Simulation summary

Within DFT-r2SCAN, the (112) surface of Ta2WSn (P42/mmc, No. 131) is found to have a surface energy per unit area of 2.51 J/m².

The (001) surface of Sr3Fe2O5 (Immm) was studied in r2SCAN+U, where its IP equals 2.77 eV.

Within DFT-r2SCAN, the (010) surface of LiCd2InS4 (Cm) is found to have a surface energy per unit area of 0.46 J/m².

The (010) surface of barium bromide iodide (Pnma, No. 62) was studied in r2SCAN+rVV10, where its surface energy per unit area equals 0.38 J/m².

Mg4Mo2O9 (P-3c1, No. 165) was studied in DFT-r2SCAN (remark: without LO-TO splitting), where its highest phonon wavenumber at q = 0 (without LO–TO splitting) equals 778 cm^-1.

Mg2HgTe3 (Cc, No. 9) was studied in evGW0 from r2SCAN, where its smallest direct gap from eigenvalue self-consistent GW0 equals 2.64 eV.

Ca3GaN3 (P63/m, No. 176) was studied in DFT-HSE06, where its formation energy equals -0.77 eV per atom.

La2NiP (Cmcm, No. 63) was studied in r2SCAN+rVV10, where its crystallographic density Dx equals 5.86 g/cm^3, its E_hull (compound itself excluded from the hull) equals 45 meV/atom, its atomization energy per atom equals 5.22 eV per atom and its DOS at the Fermi level equals 0.56 per eV per atom.

Within DFT-r2SCAN, CaLa12Ni6 (Im-3, No. 204) is found to have a crystallographic density Dx of 6.07 g/cm^3, an E_hull (compound itself excluded from the hull) of 22 meV/atom, an atomization energy per atom of 4.24 eV per atom and a DOS at the Fermi level of 1.33 per eV per atom.

Within DFT-r2SCAN, the (21-30) surface of Ti10GeSb6 (P-31m, No. 162) is found to have a surface energy per unit area of 1.24 J/m².

Y7MoNi8Bi8 (F-43m) was studied in DFT-r2SCAN, where its rigidity modulus equals 46 GPa and its Young modulus equals 117 GPa.

cubic spinel zinc indate was studied in DFT-r2SCAN (remark: no self-trapped carrier was found), where its electron self-trapping energy equals 0.00 eV and its electron self-trapping energy at a metal or metalloid site equals 0.00 eV.

The (011) surface of Sc2Zn3Ge (Pmc21) was studied in RPBE, where its RPBE adsorption energy of N equals -1.46 eV.

Within DFT-r2SCAN, the (11-21) surface of SmMgIn (P-62m, No. 189) is found to have a surface energy per unit area of 1.06 J/m².

Within DFT-r2SCAN, Sc17HfB36 (R-3m, No. 166) is found to have a rigidity modulus of 207 GPa and a Young modulus of 462 GPa.

Within r2SCAN+rVV10, GaGe2Sb (R3m) is found to have a compression modulus of 62 GPa.

Hg8Cd3AuTe8S4 (Cm, No. 8) was studied in r2SCAN+rVV10, where its crystallographic density Dx equals 7.40 g/cm^3, its E_hull (compound itself excluded from the hull) equals 83 meV/atom, its atomization energy per atom equals 2.15 eV per atom and its DOS at the Fermi level equals 0.25 per eV per atom.

calcium scandium oxide (Pnma, No. 62) was studied in DFT-r2SCAN, where its compression modulus equals 158 GPa.

ordered Mg0.75Cd0.25S (Pm-3m, No. 221) was studied in r2SCAN+rVV10, where its crystallographic density Dx equals 3.56 g/cm^3, its E_hull (compound itself excluded from the hull) equals 34 meV/atom and its atomization energy per atom equals 3.82 eV per atom.

Pb2TiO4 (Pnma, No. 62) (start: r²SCAN) was studied in G0W0 from r2SCAN, where its minimum direct gap from r²SCAN-based G₀W₀ equals 4.41 eV and its Eg,dir − Eg (G0W0 on r2SCAN) equals 0.48 eV.

Within DFT-r2SCAN, Nb15SiB16 (Cmm2, No. 35) is found to have a rigidity modulus of 185 GPa and a Young modulus of 450 GPa.

The (10-2) surface of alacranite (As8S9) was studied in r2SCAN+rVV10, where its surface energy per unit area equals 0.20 J/m².

The (100) surface of Cu2ZnSiTe2Se2 (Fmm2) was studied in r2SCAN+rVV10, where its surface energy per unit area equals 0.65 J/m².

Sb8Se3 (R-3m, No. 166) was studied in r2SCAN+D4, where its formation energy equals -0.11 eV per atom.

scandium sesquiselenide (Fddd, No. 70) (wavelength: 589) was studied in HSE06 with independent particles, where its HSE06 high-frequency dielectric constant in the independent-particle approximation equals 7.40.

Within DFT-HSE06, Sn2O3 (R-3) is found to have a computed direct gap Eg^dir of 3.47 eV.

Within DFT-r2SCAN, the (010) surface of Sc2CuSe (Cmcm, No. 63) is found to have a workfunction of 3.58 eV.

Sr2PtGa3 (P-6m2) was studied in DFT-r2SCAN, where its net magnetization equals 0.00 Bohr magnetons per atom.

Within r2SCAN+rVV10, the (321) surface of AgTe3 (Im-3m, No. 229) is found to have a surface energy per unit area of 0.43 J/m².

Within r2SCAN+rVV10, HgCd2TeSe2 (Cmc21, No. 36) is found to have a crystallographic density Dx of 6.46 g/cm^3, an E_hull (compound itself excluded from the hull) of 35 meV/atom and an atomization energy per atom of 2.39 eV per atom.

CaHo2O4 (Fd-3m, No. 227) was studied in DFT-HSE06 (remark: without LO-TO splitting), where its highest phonon wavenumber at q = 0 (without LO–TO splitting) equals 574 cm^-1.

Within DFT-r2SCAN, Pd4SnAs (P21/m) is found to have a crystallographic density Dx of 10.34 g/cm^3, an E_hull (compound itself excluded from the hull) of 51 meV/atom, an atomization energy per atom of 4.18 eV per atom and a DOS at the Fermi level of 0.31 per eV per atom.